Computed values

Ni4Zr3Sb2As2 (space group I-42m) was studied in r2SCAN meta-GGA, where its mean longitudinal polar phonon equals 30 meV.

Zr4O5N2 (space group I4cm) was studied in r2SCAN meta-GGA, where its mean longitudinal polar phonon equals 80 meV.

AgZnGaSe3 (space group Cm) was studied in r2SCAN+rVV10 and r2SCAN, where its mean longitudinal polar phonon equals 29 meV.

Within r2SCAN meta-GGA, AlSrSiH (space group P3m1) is found to have a mean longitudinal polar phonon of 48 meV.

SrSe2 (space group I4/mcm) was studied in r2SCAN+rVV10 and r2SCAN, where its mean longitudinal polar phonon equals 22 meV.

beta-lithium phosphate was studied in r2SCAN meta-GGA, where its mean longitudinal polar phonon equals 93 meV.

Mg2Sr2P3 (space group C2/m) was studied in r2SCAN meta-GGA, where its mean longitudinal polar phonon equals 34 meV.

Within r2SCAN meta-GGA, YBiO4 (space group P2/c) is found to have a mean longitudinal polar phonon of 51 meV.

alpha-ZrNI (space group Pmmn) was studied in r2SCAN+rVV10 and r2SCAN, where its mean longitudinal polar phonon equals 58 meV.

Pd3As2S8 (space group P-3m1) was studied in r2SCAN+rVV10 and r2SCAN, where its mean longitudinal polar phonon equals 28 meV.

ZrTeSe4 (space group P2/m) was studied in r2SCAN+rVV10 and r2SCAN, where its mean longitudinal polar phonon equals 23 meV.

calcium hafnate (space group Imma) was studied in r2SCAN meta-GGA, where its mean longitudinal polar phonon equals 64 meV.

Within r2SCAN+rVV10 and r2SCAN, Ba4P2S (space group Fd-3m) is found to have a mean longitudinal polar phonon of 28 meV.

WIn2O6 (space group P42/mnm) was studied in r2SCAN meta-GGA, where its mean longitudinal polar phonon equals 76 meV.

Within r2SCAN meta-GGA, BaTi4O9 (space group Pmmn) is found to have a mean longitudinal polar phonon of 75 meV.

Within r2SCAN meta-GGA, Sc2BaS4 (space group Pnma) is found to have a mean longitudinal polar phonon of 42 meV.